First-principles data

amorphous InGaZnO4 of low density (4.75 g/cm³), O atom (neighbours Ga at 1.91 Å (which has 3 O), Zn at 2.12 Å (4 O), In at 2.21 Å (4 O), In at 2.27 Å (5 O); 2.45 Å from the defect) at an O vacancy (charge +1; the missing O was bonded to 2 In and 1 Ga; nearest metals Ga at 1.7 Å, In at 2.0 Å, In at 2.3 Å, Ga at 3.3 Å and Zn at 3.8 Å)
functional: LAK on r²SCAN geometries
remark: not checked against measurements; a learned potential made the glass; this form is never the stable one in HSE06
isotropic ¹⁷O hyperfine coupling: -82.0 MHz
principal ¹⁷O hyperfine value (smallest in size): -70.0 MHz
principal ¹⁷O hyperfine value (middle in size): -70.0 MHz
principal ¹⁷O hyperfine value (largest in size): -106 MHz